Formula  Case  Theory  Nearest-neighbour distance from adsorbate Ru to surface Ru [Å]  Nearest surface Ru distance from adsorbate C [Å]  Nearest surface Ru distance from adsorbate O [Å]  Maximum C-C bond length within the adsorbate [Å]  Longest Ru-O bond length in the adsorbate [Å]  Longest C-O bond length in the adsorbate [Å]
Ru(acac)2(CO)2 adsorbed on Ru(0001) precovered with 1.9 acac per nm²  1.59 nm² cell, acac: acetylacetonate  rev-vdW-DF2  2.90  2.05  2.09  1.51  2.13  1.36